Calculated properties

| Crystal | Space group | Functional | Remark | Alloy formation enthalpy from the I4/mmm parent compounds Cs₂SeF₂Cl₄ and Cs₂SeF₂Br₄ [meV/atom] |
|---|---|---|---|---|
| Cs2SeF2Br2Cl2 | Fmmm | PET-MAD-S 1.6 (machine-learned potential) | doubtful: the cell and its end members may not have kept one structure | -1.737 |
| orthorhombic Cs₂SeF₂BrCl₃ | Fmm2, no. 42 | rMS-RPBEl | doubtful: the cell and its end members may not have kept one structure | 1.740 |